Simulation summary

Sn4FeSc2Ge2 (I4/mmm, tetragonal) by HSE06 hybrid DFT => formation energy 0.00 eV per atom
SnMg3Se4 (I-42m, tetragonal) by DFT (PBEsol) => formation energy -0.91 eV per atom
Ag8Al (I4/mmm) by DFT (PBEsol) => formation energy -0.04 eV per atom
BiGa2MnO8 (Cmmm, orthorhombic) by HSE06 hybrid DFT (remark: doubtful: it includes the strain energy of another functional's geometry) => formation energy -1.26 eV per atom